Simulation summary

tetragonal Al6Ni3CuPt6 (space group I4mm); vdW-DF-C09 (remark: doubtful: it includes the strain energy of another functional's geometry); energy of mixing from Pt3Cu2Al3 and Pt3Ni2Al3 in the P4mm structure -15.59 meV/atom
tetragonal Al6NiCu3Pt6 (space group I4mm); SOGGA11 (remark: doubtful: it includes the strain energy of another functional's geometry); energy of mixing from Pt3Cu2Al3 and Pt3Ni2Al3 in the P4mm structure -14.44 meV/atom